Simulation summary

According to Boltzmann equation in r2SCAN, with Si's mass set to 70, Zn$_2$GeSiP$_4$ [I$\bar{4}$] (temperature: 300, grain: 20, mass of: Si, mass: 70.0) has an average lattice thermal conductivity at 300 K (BTE, r2SCAN) with the atomic mass of one element changed of 40.23 W/m·K, a largest principal value of the r2SCAN BTE lattice thermal conductivity tensor at 300 K with the mass of one element artificially altered of 40.43 W/m·K, a lattice thermal conductivity along the least conductive direction at 300 K (BTE, r2SCAN, one element's atomic mass modified) of 39.84 W/m·K, a κ$_L$,max/κ$_L$,min at 300 K (r²SCAN, BTE, mass of one element modified) of 1.01, an isotopically pure average lattice thermal conductivity at 300 K (r2SCAN, BTE, one element's mass changed) of 42.71 W/m·K and an average frequency-normalised phonon broadening at 300 K from Boltzmann transport in r2SCAN with a modified mass for one element of 0.80 %.

According to Boltzmann equation in r2SCAN, with Sr's mass set to 24.3, SrZrTeO$_6$ [P312] (temperature: 300, grain: 20, mass of: Sr, mass: 24.3) has an average lattice thermal conductivity at 300 K (BTE, r2SCAN) with the atomic mass of one element changed of 6.08 W/m·K, a largest principal value of the r2SCAN BTE lattice thermal conductivity tensor at 300 K with the mass of one element artificially altered of 7.29 W/m·K, a lattice thermal conductivity along the least conductive direction at 300 K (BTE, r2SCAN, one element's atomic mass modified) of 3.68 W/m·K, a κ$_L$,max/κ$_L$,min at 300 K (r²SCAN, BTE, mass of one element modified) of 1.98, an isotopically pure average lattice thermal conductivity at 300 K (r2SCAN, BTE, one element's mass changed) of 6.14 W/m·K and an average frequency-normalised phonon broadening at 300 K from Boltzmann transport in r2SCAN with a modified mass for one element of 1.71 %.

At the Boltzmann equation in r2SCAN, with Si's mass set to 118.7 level, Cu2CdSiS4 [Pmn21] (temperature: 300, mass of: Si, mass: 118.7) shows an average lattice thermal conductivity at 300 K (BTE, r2SCAN) with the atomic mass of one element changed of 4.54 W/m·K, a largest principal value of the r2SCAN BTE lattice thermal conductivity tensor at 300 K with the mass of one element artificially altered of 5.09 W/m·K, a lattice thermal conductivity along the least conductive direction at 300 K (BTE, r2SCAN, one element's atomic mass modified) of 3.89 W/m·K, a κ$_L$,max/κ$_L$,min at 300 K (r²SCAN, BTE, mass of one element modified) of 1.31, an isotopically pure average lattice thermal conductivity at 300 K (r2SCAN, BTE, one element's mass changed) of 4.58 W/m·K and an average frequency-normalised phonon broadening at 300 K from Boltzmann transport in r2SCAN with a modified mass for one element of 2.80 %.

At the Boltzmann equation in r2SCAN, with In's mass set to 45 level, wolframite InTaO4 [P2/c] (temperature: 300, mass of: In, mass: 45.0) shows an average lattice thermal conductivity at 300 K (BTE, r2SCAN) with the atomic mass of one element changed of 12.35 W/m·K, a largest principal value of the r2SCAN BTE lattice thermal conductivity tensor at 300 K with the mass of one element artificially altered of 15.82 W/m·K, a lattice thermal conductivity along the least conductive direction at 300 K (BTE, r2SCAN, one element's atomic mass modified) of 9.10 W/m·K, a κ$_L$,max/κ$_L$,min at 300 K (r²SCAN, BTE, mass of one element modified) of 1.74, an isotopically pure average lattice thermal conductivity at 300 K (r2SCAN, BTE, one element's mass changed) of 12.36 W/m·K and an average frequency-normalised phonon broadening at 300 K from Boltzmann transport in r2SCAN with a modified mass for one element of 1.35 %.

At the Boltzmann equation in r2SCAN+rVV10, with P's mass set to 74.9 level, chalcopyrite-type zinc tin phosphide (temperature: 300, mass of: P, mass: 74.9) shows an average lattice thermal conductivity at 300 K (BTE, r2SCAN) with the atomic mass of one element changed of 23.04 W/m·K, a largest principal value of the r2SCAN BTE lattice thermal conductivity tensor at 300 K with the mass of one element artificially altered of 23.69 W/m·K, a lattice thermal conductivity along the least conductive direction at 300 K (BTE, r2SCAN, one element's atomic mass modified) of 22.71 W/m·K, a κ$_L$,max/κ$_L$,min at 300 K (r²SCAN, BTE, mass of one element modified) of 1.04, an isotopically pure average lattice thermal conductivity at 300 K (r2SCAN, BTE, one element's mass changed) of 23.83 W/m·K and an average frequency-normalised phonon broadening at 300 K from Boltzmann transport in r2SCAN with a modified mass for one element of 0.75 %.

At the Boltzmann equation in r2SCAN, with Bi's mass set to 45 level, BiScO4 [P2/c] (temperature: 300, mass of: Bi, mass: 45.0) shows an average lattice thermal conductivity at 300 K (BTE, r2SCAN) with the atomic mass of one element changed of 14.39 W/m·K, a largest principal value of the r2SCAN BTE lattice thermal conductivity tensor at 300 K with the mass of one element artificially altered of 15.50 W/m·K, a lattice thermal conductivity along the least conductive direction at 300 K (BTE, r2SCAN, one element's atomic mass modified) of 13.49 W/m·K, a κ$_L$,max/κ$_L$,min at 300 K (r²SCAN, BTE, mass of one element modified) of 1.15, an isotopically pure average lattice thermal conductivity at 300 K (r2SCAN, BTE, one element's mass changed) of 14.40 W/m·K and an average frequency-normalised phonon broadening at 300 K from Boltzmann transport in r2SCAN with a modified mass for one element of 1.17 %.

According to Boltzmann equation in r2SCAN, with Rh's mass set to 27, spinel zinc rhodium oxide (temperature: 300, mass of: Rh, mass: 27.0) has an average lattice thermal conductivity at 300 K (BTE, r2SCAN) with the atomic mass of one element changed of 34.29 W/m·K, a largest principal value of the r2SCAN BTE lattice thermal conductivity tensor at 300 K with the mass of one element artificially altered of 34.29 W/m·K, a lattice thermal conductivity along the least conductive direction at 300 K (BTE, r2SCAN, one element's atomic mass modified) of 34.29 W/m·K, a κ$_L$,max/κ$_L$,min at 300 K (r²SCAN, BTE, mass of one element modified) of 1.00, an isotopically pure average lattice thermal conductivity at 300 K (r2SCAN, BTE, one element's mass changed) of 35.00 W/m·K and an average frequency-normalised phonon broadening at 300 K from Boltzmann transport in r2SCAN with a modified mass for one element of 0.75 %.

At the Boltzmann equation in r2SCAN, with Zn's mass set to 24.3 level, Mg2ZnBN3 [P63/mmc] (temperature: 300, mass of: Zn, mass: 24.3) shows an average lattice thermal conductivity at 300 K (BTE, r2SCAN) with the atomic mass of one element changed of 40.18 W/m·K, a largest principal value of the r2SCAN BTE lattice thermal conductivity tensor at 300 K with the mass of one element artificially altered of 49.34 W/m·K, a lattice thermal conductivity along the least conductive direction at 300 K (BTE, r2SCAN, one element's atomic mass modified) of 21.87 W/m·K, a κ$_L$,max/κ$_L$,min at 300 K (r²SCAN, BTE, mass of one element modified) of 2.26, an isotopically pure average lattice thermal conductivity at 300 K (r2SCAN, BTE, one element's mass changed) of 43.12 W/m·K and an average frequency-normalised phonon broadening at 300 K from Boltzmann transport in r2SCAN with a modified mass for one element of 0.59 %.

According to Boltzmann equation in r2SCAN+rVV10, with Mg's mass set to 65.4, ordered MgTe$_{0.5}$Se$_{0.5}$ [R3m] (temperature: 300, mass of: Mg, mass: 65.4) has an average lattice thermal conductivity at 300 K (BTE, r2SCAN) with the atomic mass of one element changed of 9.00 W/m·K, a largest principal value of the r2SCAN BTE lattice thermal conductivity tensor at 300 K with the mass of one element artificially altered of 9.57 W/m·K, a lattice thermal conductivity along the least conductive direction at 300 K (BTE, r2SCAN, one element's atomic mass modified) of 7.87 W/m·K, a κ$_L$,max/κ$_L$,min at 300 K (r²SCAN, BTE, mass of one element modified) of 1.22, an isotopically pure average lattice thermal conductivity at 300 K (r2SCAN, BTE, one element's mass changed) of 9.38 W/m·K and an average frequency-normalised phonon broadening at 300 K from Boltzmann transport in r2SCAN with a modified mass for one element of 0.97 %.

According to Boltzmann equation in r2SCAN, with P's mass set to 50.9, Zn$_2$PN$_3$ [Cmc2$_1$] (temperature: 300, mass of: P, mass: 50.9) has an average lattice thermal conductivity at 300 K (BTE, r2SCAN) with the atomic mass of one element changed of 30.23 W/m·K, a largest principal value of the r2SCAN BTE lattice thermal conductivity tensor at 300 K with the mass of one element artificially altered of 33.18 W/m·K, a lattice thermal conductivity along the least conductive direction at 300 K (BTE, r2SCAN, one element's atomic mass modified) of 27.60 W/m·K, a κ$_L$,max/κ$_L$,min at 300 K (r²SCAN, BTE, mass of one element modified) of 1.20, an isotopically pure average lattice thermal conductivity at 300 K (r2SCAN, BTE, one element's mass changed) of 31.43 W/m·K and an average frequency-normalised phonon broadening at 300 K from Boltzmann transport in r2SCAN with a modified mass for one element of 1.17 %.

According to Boltzmann equation in r2SCAN, with Ca's mass set to 137.3, Ca$_3$(BO$_3$)As [P6$_3$/mmc] (temperature: 300, mass of: Ca, mass: 137.3) has an average lattice thermal conductivity at 300 K (BTE, r2SCAN) with the atomic mass of one element changed of 2.19 W/m·K, a largest principal value of the r2SCAN BTE lattice thermal conductivity tensor at 300 K with the mass of one element artificially altered of 2.43 W/m·K, a lattice thermal conductivity along the least conductive direction at 300 K (BTE, r2SCAN, one element's atomic mass modified) of 2.07 W/m·K, a κ$_L$,max/κ$_L$,min at 300 K (r²SCAN, BTE, mass of one element modified) of 1.17, an isotopically pure average lattice thermal conductivity at 300 K (r2SCAN, BTE, one element's mass changed) of 2.25 W/m·K and an average frequency-normalised phonon broadening at 300 K from Boltzmann transport in r2SCAN with a modified mass for one element of 3.61 %.

According to Boltzmann equation in r2SCAN, with Li's mass set to 28, LiSiBO$_4$ [I$\bar{4}$] (temperature: 300, mass of: Li, mass: 28.0) has an average lattice thermal conductivity at 300 K (BTE, r2SCAN) with the atomic mass of one element changed of 14.87 W/m·K, a largest principal value of the r2SCAN BTE lattice thermal conductivity tensor at 300 K with the mass of one element artificially altered of 14.95 W/m·K, a lattice thermal conductivity along the least conductive direction at 300 K (BTE, r2SCAN, one element's atomic mass modified) of 14.72 W/m·K, a κ$_L$,max/κ$_L$,min at 300 K (r²SCAN, BTE, mass of one element modified) of 1.02, an isotopically pure average lattice thermal conductivity at 300 K (r2SCAN, BTE, one element's mass changed) of 15.43 W/m·K and an average frequency-normalised phonon broadening at 300 K from Boltzmann transport in r2SCAN with a modified mass for one element of 1.31 %.

At the Boltzmann equation in r2SCAN, with O's mass set to 64 level, Ga2Si2O7 [C2/c] (temperature: 300, mass of: O, mass: 64.0) shows an average lattice thermal conductivity at 300 K (BTE, r2SCAN) with the atomic mass of one element changed of 6.77 W/m·K, a largest principal value of the r2SCAN BTE lattice thermal conductivity tensor at 300 K with the mass of one element artificially altered of 8.07 W/m·K, a lattice thermal conductivity along the least conductive direction at 300 K (BTE, r2SCAN, one element's atomic mass modified) of 5.98 W/m·K, a κ$_L$,max/κ$_L$,min at 300 K (r²SCAN, BTE, mass of one element modified) of 1.35, an isotopically pure average lattice thermal conductivity at 300 K (r2SCAN, BTE, one element's mass changed) of 6.81 W/m·K and an average frequency-normalised phonon broadening at 300 K from Boltzmann transport in r2SCAN with a modified mass for one element of 1.11 %.

At the Boltzmann equation in r2SCAN+rVV10, with Se's mass set to 32.1 level, silicon diselenide (SiSe$_2$) [P$\bar{3}$m1] (temperature: 300, mass of: Se, mass: 32.1) shows an average lattice thermal conductivity at 300 K (BTE, r2SCAN) with the atomic mass of one element changed of 17.33 W/m·K, a largest principal value of the r2SCAN BTE lattice thermal conductivity tensor at 300 K with the mass of one element artificially altered of 24.45 W/m·K, a lattice thermal conductivity along the least conductive direction at 300 K (BTE, r2SCAN, one element's atomic mass modified) of 3.09 W/m·K, a κ$_L$,max/κ$_L$,min at 300 K (r²SCAN, BTE, mass of one element modified) of 7.91, an isotopically pure average lattice thermal conductivity at 300 K (r2SCAN, BTE, one element's mass changed) of 17.81 W/m·K and an average frequency-normalised phonon broadening at 300 K from Boltzmann transport in r2SCAN with a modified mass for one element of 1.29 %.

At the Boltzmann equation in r2SCAN, with Se's mass set to 127.6 level, chalcopyrite copper gallium diselenide (temperature: 300, mass of: Se, mass: 127.6) shows an average lattice thermal conductivity at 300 K (BTE, r2SCAN) with the atomic mass of one element changed of 9.16 W/m·K, a largest principal value of the r2SCAN BTE lattice thermal conductivity tensor at 300 K with the mass of one element artificially altered of 9.48 W/m·K, a lattice thermal conductivity along the least conductive direction at 300 K (BTE, r2SCAN, one element's atomic mass modified) of 9.01 W/m·K, a κ$_L$,max/κ$_L$,min at 300 K (r²SCAN, BTE, mass of one element modified) of 1.05, an isotopically pure average lattice thermal conductivity at 300 K (r2SCAN, BTE, one element's mass changed) of 9.35 W/m·K and an average frequency-normalised phonon broadening at 300 K from Boltzmann transport in r2SCAN with a modified mass for one element of 1.30 %.

According to Boltzmann equation in r2SCAN, with Li's mass set to 28, LiY$_2$AlO (lithium yttrium aluminum oxide) [P4/mmm] (temperature: 300, mass of: Li, mass: 28.0) (remark: without scattering by electrons; metallic, and in good metals electrons carry most of the heat; the lattice part leaves out scattering by electrons, so may be too high) has an average lattice thermal conductivity at 300 K (BTE, r2SCAN) with the atomic mass of one element changed of 8.11 W/m·K, a largest principal value of the r2SCAN BTE lattice thermal conductivity tensor at 300 K with the mass of one element artificially altered of 8.64 W/m·K, a lattice thermal conductivity along the least conductive direction at 300 K (BTE, r2SCAN, one element's atomic mass modified) of 7.07 W/m·K, a κ$_L$,max/κ$_L$,min at 300 K (r²SCAN, BTE, mass of one element modified) of 1.22, an isotopically pure average lattice thermal conductivity at 300 K (r2SCAN, BTE, one element's mass changed) of 8.34 W/m·K and a BTE-calculated LTC along the a axis at 300 K using r2SCAN with one element assigned a different mass of 8.64 W/m·K.

At the Boltzmann equation in r2SCAN, with Os's mass set to 101.1 level, OsGe (osmium germanide) [P2$_1$3] (temperature: 300, mass of: Os, mass: 101.1) shows an average lattice thermal conductivity at 300 K (BTE, r2SCAN) with the atomic mass of one element changed of 10.87 W/m·K, a largest principal value of the r2SCAN BTE lattice thermal conductivity tensor at 300 K with the mass of one element artificially altered of 10.87 W/m·K, a lattice thermal conductivity along the least conductive direction at 300 K (BTE, r2SCAN, one element's atomic mass modified) of 10.87 W/m·K, a κ$_L$,max/κ$_L$,min at 300 K (r²SCAN, BTE, mass of one element modified) of 1.00, an isotopically pure average lattice thermal conductivity at 300 K (r2SCAN, BTE, one element's mass changed) of 11.12 W/m·K and an average frequency-normalised phonon broadening at 300 K from Boltzmann transport in r2SCAN with a modified mass for one element of 0.70 %.

At the Boltzmann equation in r2SCAN, with P's mass set to 121.8 level, Be$_2$Si$_2$Sb$_3$P [C2] (temperature: 300, mass of: P, mass: 121.8) shows an average lattice thermal conductivity at 300 K (BTE, r2SCAN) with the atomic mass of one element changed of 71.83 W/m·K, a largest principal value of the r2SCAN BTE lattice thermal conductivity tensor at 300 K with the mass of one element artificially altered of 74.44 W/m·K, a lattice thermal conductivity along the least conductive direction at 300 K (BTE, r2SCAN, one element's atomic mass modified) of 70.37 W/m·K, a κ$_L$,max/κ$_L$,min at 300 K (r²SCAN, BTE, mass of one element modified) of 1.06, an isotopically pure average lattice thermal conductivity at 300 K (r2SCAN, BTE, one element's mass changed) of 79.10 W/m·K and an average frequency-normalised phonon broadening at 300 K from Boltzmann transport in r2SCAN with a modified mass for one element of 0.18 %.

According to Boltzmann equation in r2SCAN, with Sn's mass set to 28.1, Be$_2$SnSiP$_4$ [I$\bar{4}$] (temperature: 300, mass of: Sn, mass: 28.1) has an average lattice thermal conductivity at 300 K (BTE, r2SCAN) with the atomic mass of one element changed of 72.75 W/m·K, a largest principal value of the r2SCAN BTE lattice thermal conductivity tensor at 300 K with the mass of one element artificially altered of 75.73 W/m·K, a lattice thermal conductivity along the least conductive direction at 300 K (BTE, r2SCAN, one element's atomic mass modified) of 66.81 W/m·K, a κ$_L$,max/κ$_L$,min at 300 K (r²SCAN, BTE, mass of one element modified) of 1.13, an isotopically pure average lattice thermal conductivity at 300 K (r2SCAN, BTE, one element's mass changed) of 74.33 W/m·K and an average frequency-normalised phonon broadening at 300 K from Boltzmann transport in r2SCAN with a modified mass for one element of 0.30 %.

According to Boltzmann equation in r2SCAN, with Mg's mass set to 65.4, MgBe$_2$Te$_3$ (magnesium beryllium telluride) [Cc] (temperature: 300, mass of: Mg, mass: 65.4) has an average lattice thermal conductivity at 300 K (BTE, r2SCAN) with the atomic mass of one element changed of 10.75 W/m·K, a largest principal value of the r2SCAN BTE lattice thermal conductivity tensor at 300 K with the mass of one element artificially altered of 11.10 W/m·K, a lattice thermal conductivity along the least conductive direction at 300 K (BTE, r2SCAN, one element's atomic mass modified) of 10.31 W/m·K, a κ$_L$,max/κ$_L$,min at 300 K (r²SCAN, BTE, mass of one element modified) of 1.08, an isotopically pure average lattice thermal conductivity at 300 K (r2SCAN, BTE, one element's mass changed) of 11.30 W/m·K and an average frequency-normalised phonon broadening at 300 K from Boltzmann transport in r2SCAN with a modified mass for one element of 0.67 %.

According to Boltzmann equation in r2SCAN+rVV10, with Mg's mass set to 112.4, MgCd2Te3 [Cc] (temperature: 300, mass of: Mg, mass: 112.4) has an average lattice thermal conductivity at 300 K (BTE, r2SCAN) with the atomic mass of one element changed of 4.39 W/m·K, a largest principal value of the r2SCAN BTE lattice thermal conductivity tensor at 300 K with the mass of one element artificially altered of 4.66 W/m·K, a lattice thermal conductivity along the least conductive direction at 300 K (BTE, r2SCAN, one element's atomic mass modified) of 4.24 W/m·K, a κ$_L$,max/κ$_L$,min at 300 K (r²SCAN, BTE, mass of one element modified) of 1.10, an isotopically pure average lattice thermal conductivity at 300 K (r2SCAN, BTE, one element's mass changed) of 4.44 W/m·K and an average frequency-normalised phonon broadening at 300 K from Boltzmann transport in r2SCAN with a modified mass for one element of 2.20 %.

According to Boltzmann equation in r2SCAN, with S's mass set to 127.6, Zn5Te4S [I-4] (temperature: 300, mass of: S, mass: 127.6) has an average lattice thermal conductivity at 300 K (BTE, r2SCAN) with the atomic mass of one element changed of 12.87 W/m·K, a largest principal value of the r2SCAN BTE lattice thermal conductivity tensor at 300 K with the mass of one element artificially altered of 13.07 W/m·K, a lattice thermal conductivity along the least conductive direction at 300 K (BTE, r2SCAN, one element's atomic mass modified) of 12.47 W/m·K, a κ$_L$,max/κ$_L$,min at 300 K (r²SCAN, BTE, mass of one element modified) of 1.05, an isotopically pure average lattice thermal conductivity at 300 K (r2SCAN, BTE, one element's mass changed) of 13.22 W/m·K and an average frequency-normalised phonon broadening at 300 K from Boltzmann transport in r2SCAN with a modified mass for one element of 0.86 %.

At the Boltzmann equation in r2SCAN, with La's mass set to 45 level, La2Sc2Ga2O [I4/mmm] (temperature: 300, mass of: La, mass: 45.0) (remark: without scattering by electrons; metallic, and in good metals electrons carry most of the heat; the lattice part leaves out scattering by electrons, so may be too high) shows an average lattice thermal conductivity at 300 K (BTE, r2SCAN) with the atomic mass of one element changed of 9.57 W/m·K, a largest principal value of the r2SCAN BTE lattice thermal conductivity tensor at 300 K with the mass of one element artificially altered of 12.60 W/m·K, a lattice thermal conductivity along the least conductive direction at 300 K (BTE, r2SCAN, one element's atomic mass modified) of 3.52 W/m·K, a κ$_L$,max/κ$_L$,min at 300 K (r²SCAN, BTE, mass of one element modified) of 3.58, an isotopically pure average lattice thermal conductivity at 300 K (r2SCAN, BTE, one element's mass changed) of 9.73 W/m·K and a BTE-calculated LTC along the a axis at 300 K using r2SCAN with one element assigned a different mass of 12.60 W/m·K.

At the Boltzmann equation in r2SCAN, with Be's mass set to 112.4 level, BeGeAs$_2$ [I$\bar{4}$2d] (temperature: 300, mass of: Be, mass: 112.4) shows an average lattice thermal conductivity at 300 K (BTE, r2SCAN) with the atomic mass of one element changed of 27.49 W/m·K, a largest principal value of the r2SCAN BTE lattice thermal conductivity tensor at 300 K with the mass of one element artificially altered of 27.78 W/m·K, a lattice thermal conductivity along the least conductive direction at 300 K (BTE, r2SCAN, one element's atomic mass modified) of 26.90 W/m·K, a κ$_L$,max/κ$_L$,min at 300 K (r²SCAN, BTE, mass of one element modified) of 1.03, an isotopically pure average lattice thermal conductivity at 300 K (r2SCAN, BTE, one element's mass changed) of 27.84 W/m·K and an average frequency-normalised phonon broadening at 300 K from Boltzmann transport in r2SCAN with a modified mass for one element of 0.50 %.